At the r2SCAN+rVV10 level, the reaction Ru(C6H6)(chd) → C12H13Ru* + H* (by C-H scission; Ru(C6H6)(chd) = (benzene)(1,3-cyclohexadiene)ruthenium) at a full inhibitor layer of butanethiol (bound by BuSH → C4H9S* + ½ H2; 6.1 per nm²), less one molecule per cell, on pristine Cu(111) (1.48 nm² periodic slab model) shows a Bader charge on the reacting Cu atom in the transition state of 0.20 e, a Bader charge on the reacting C atom in the transition state of -0.22 e and a Bader charge on the reacting H atom in the transition state of -0.12 e.

At the transition-state theory on HSE06-D3(BJ)//r2SCAN+rVV10 level, the reaction Ru(acac)2* + H2 → RuH(acac)* + Hacac on AlN(0001), with NH2 on three in four of the top Al atoms and NH3 on the rest, carrying the product of N-H* + Ru(acac)3 → N-Ru(acac)2* + Hacac (1.00 nm² cell, gas at 10 Pa) (remark: not checked against measurements; a lower path may exist; the polar slab has an unscreened field; the precursor's own reaction is doubtful) shows a log10 of the net rate per site in s⁻¹ at 150 °C, ignoring competing reactions of -9.2, a log10 of the net rate per site in s⁻¹ at 250 °C, ignoring competing reactions of -7.0, a log10 of the net rate per site in s⁻¹ at 350 °C, ignoring competing reactions of -5.5 and a log10 of the net rate per site in s⁻¹ at 450 °C, ignoring competing reactions of -4.5.

At the rev-vdW-DF2//r2SCAN+rVV10 level, bis(acetylacetonato)dioxomolybdenum adsorbed on a full inhibitor layer of butanethiol (bound by BuSH → C4H9S* + ½ H2; 5.6 per nm²) on pristine (100) surface of TiN (1.78 nm² periodic slab model) (remark: not checked against measurements; its electronic state is in doubt; the reference layer relaxed to a lower form) shows an energy change on adsorption of the intact molecule (negative if bound) of -0.54 eV.

According to rev-vdW-DF2//r2SCAN+rVV10, the reaction Mo(CO)6 → MoC6O6(NH2)* (in which the surface's Si-N bond parts, with what it took from the surface in brackets) on NH2-covered SiO2(101) in the α-cristobalite phase with an areal density of 4.9 NH2/nm² (1.63 nm² periodic slab model) (remark: r2SCAN+rVV10 missed its lab check on barriers; the slab has a lower form; the surface is metastable, as it has a lower form) has a reaction barrier from the adsorbed state of 1.39 eV and a transition-state energy relative to the separated reactants of 1.01 eV.

According to transition-state theory on rev-vdW-DF2//r2SCAN+rVV10, the reaction MoO2Cl2 → MoO2Cl* + Cl* at a full inhibitor layer of butylphosphonic acid (bound by BuPO3H2 → PC4H10O3* + ½ H2; 4.8 per nm²), less one molecule per cell, on pristine Pt(111) (surface cell area 1.67 nm², p = 10 Pa) (remark: not checked against measurements; an unconfirmed saddle; the product can fall back, so it assumes a further step that takes 1 s; the reference layer relaxed to a lower form; with estimated vibrations) has a log10 of the net rate per site in s⁻¹ at 250 °C, ignoring competing reactions of -4.2, a log10 of the net rate per site in s⁻¹ at 400 °C, ignoring competing reactions of -5.9 and a log10 of the net rate per site in s⁻¹ at 550 °C, ignoring competing reactions of -7.2.

At the RPBE//r2SCAN+rVV10 level, the reaction MoO2Br* + H2 → MoHOBr(OH)* on disordered RuO2 layer on Ru(0001), with 3.8 OH per nm² (a model of ruthenium's native oxide), carrying the product of O-H* + MoO2Br2 → O-MoO2Br* + HBr (1.57 nm² periodic slab model) (remark: not checked against measurements; its electronic state is in doubt; one patch of a glass that a learned potential made) shows a reaction barrier from the adsorbed state of 1.29 eV, a transition-state energy relative to the separated reactants of 1.30 eV and a reaction energy to the adsorbed products, relative to the separated reactants of 0.42 eV.

At the transition-state theory on r2SCAN+rVV10 level, the reaction CoCp(CO)2 → C7H4CoO2* + H* (by C-H scission; CoCp(CO)2 = dicarbonyl(cyclopentadienyl)cobalt) on pristine Mo(110) (surface cell area 1.12 nm², p = 10 Pa) (remark: this method missed its lab check on sticking probabilities; a structure isn't fully relaxed; the adsorbed molecule has a nearly broken bond; with estimated vibrations) shows an Arrhenius activation energy referenced to the adsorbed state at 250 °C of 0.71 eV, a log10 of the first-order pre-exponential factor for reaction of the adsorbed species in s⁻¹ at 250 °C of 13.3 and a decadic logarithm of the rate coefficient in s⁻¹ for reaction out of the adsorbed state at 250 °C of 6.5.

According to rev-vdW-DF2//r2SCAN+rVV10, the reaction Hf(NMe2)4 → HfC8H24N4(H)* (in which the surface's O-H bond parts, with what it took from the surface in brackets; Hf(NMe2)4 = tetrakis(dimethylamido)hafnium) at a full inhibitor layer of 1,2-ethanedithiol (bound by ethanedithiol + OH* → C2H5S2* + H2O; 3.3 per nm²), less one molecule per cell, on OH-terminated amorphous HfO2 (6.7 OH nm⁻²) (1.19 nm² periodic slab model) (remark: not checked against measurements; from a constrained structure, not a true saddle; one patch of a glass that a learned potential made) has a transition-state energy relative to the separated reactants of -1.08 eV.

At the transition-state theory on rev-vdW-DF2//r2SCAN+rVV10 level, the reaction HfCp(OMe)3 → C8H13HfO3* + H* (by C-H scission; HfCp(OMe)3 = (cyclopentadienyl)trimethoxohafnium) at a full inhibitor layer of butanethiol (bound by BuSH → C4H9S* + ½ H2; 6.1 per nm²) on pristine W(110) (surface cell area 1.48 nm², p = 10 Pa) (remark: not checked against measurements; from a constrained structure, not a true saddle; the inhibitors move aside, over an unknown barrier; with estimated vibrations) shows an Arrhenius activation energy referenced to the adsorbed state at 250 °C of 5.76 eV, a decadic logarithm of the rate coefficient in s⁻¹ for reaction out of the adsorbed state at 250 °C of -48.4 and a log10 of the reactive sticking coefficient at 250 °C of -64.1.

According to r2SCAN+rVV10, the reaction Ru(dmpd)* + H2 → RuH* + Hdmpd on amorphous WO3 with 4.1 OH per nm² (a model of tungsten's native oxide), carrying the product of O-H* + Ru(dmpd)2 → O-Ru(dmpd)* + Hdmpd (1.46 nm² cell) (remark: one patch of a glass that a learned potential made; the precursor's own reaction is doubtful) has a H–C separation at the saddle point for the bond that forms of 1.63 Å, a Ru–H separation at the saddle point for the bond that forms of 1.61 Å, a H-H distance at the transition state, for a bond that the reaction breaks of 1.71 Å, a Ru-C interatomic distance at the TS geometry (min. of 5 bonds broken in the reaction) of 2.14 Å, a longest ruthenium–carbon distance in the transition state among the 5 such bonds broken in the reaction of 2.27 Å and a lower bound on the imaginary frequency of the transition state of 593 1/cm.

According to r2SCAN+rVV10, the reaction Ru(tmm)(CO)3 → C7H5O3Ru* + H* (by C-H scission; Ru(tmm)(CO)3 = tricarbonyl(trimethylenemethane)ruthenium) at a full inhibitor layer of (dimethylamino)trimethylsilane (bound by SiMe3(NMe2) → SiC5H14N* + ½ H2; 1.9 per nm²) on bare Ir(111) (1.59 nm² cell) (remark: the inhibitors move aside, over an unknown barrier) has a Bader charge on the reacting Ir atom in the transition state of 0.04 e, a Bader charge on the reacting C atom in the transition state of -0.23 e and a Bader charge on the reacting H atom in the transition state of 0.02 e.

At the transition-state theory on HSE06-D3(BJ)//r2SCAN+rVV10 level, the reaction O-H* + Ru(EtCp)(dmpd) → O-Ru(EtCp)* + Hdmpd (Ru(EtCp)(dmpd) = (2,4-dimethylpentadienyl)(ethylcyclopentadienyl)ruthenium) on OH-terminated amorphous Ta2O5 (4.7 OH nm⁻²) (surface cell area 1.27 nm², p = 10 Pa) (remark: r2SCAN+rVV10 missed its lab check on sticking probabilities; a lower path may exist; one patch of a glass that a learned potential made; the product can fall back, so it assumes a further step that takes 1 s; the saddle may be that of another motion; the slab has a lower form) shows a log10 of the net rate per site in s⁻¹ at 250 °C, ignoring competing reactions of -2.6, a log10 of the net rate per site in s⁻¹ at 350 °C, ignoring competing reactions of -0.8 and a log10 of the net rate per site in s⁻¹ at 450 °C, ignoring competing reactions of 0.0.

At the HSE06-D3(BJ)//r2SCAN+rVV10 level, (1-ethyl-1,4-cyclohexadiene)(ethylbenzene)ruthenium adsorbed on 4H-SiC(0001), with one H on each top Si atom (0.98 nm² cell) (remark: not checked against measurements; crowded by its periodic images; on the hexagonally stacked one of this polytype's two terraces) shows an energy change on adsorption of the intact molecule (negative if bound) of -0.93 eV.

At the rev-vdW-DF2//r2SCAN+rVV10 level, the reaction RuCpEt(CO)2 → Ru(C5H5)(CO)2* + Et* (RuCpEt(CO)2 = dicarbonyl(cyclopentadienyl)(ethyl)ruthenium) on bare Co(0001) (0.84 nm² cell) (remark: r2SCAN+rVV10 missed its lab check on barriers; a lower path may exist; a structure isn't fully relaxed) shows a reaction barrier from the adsorbed state of 0.58 eV and a transition-state energy relative to the separated reactants of -1.42 eV.

According to optB88-vdW//r2SCAN+rVV10, the reaction Ge-H* + AsH3 → Ge-AsH2* + H2 on H-terminated Ge(100)-(2×1), one H per surface dimer atom (1.28 nm² periodic slab model) (remark: not checked against measurements) has a reaction energy to the adsorbed products, relative to the separated reactants of -0.67 eV, a net reaction energy with reactants and products at infinite separation of -0.62 eV and a gaseous product desorption energy of 0.05 eV.

At the r2SCAN+rVV10 level, the reaction Ir(acac)3 → C15H20IrO6* + H* (by C-H scission; Ir(acac)3 = tris(acetylacetonato)iridium) on bare Ru(0001) (1.57 nm² cell) (remark: not checked against measurements) shows an energy of the adsorbed products relative to the separated reactants, with surface annealing of -4.10 eV.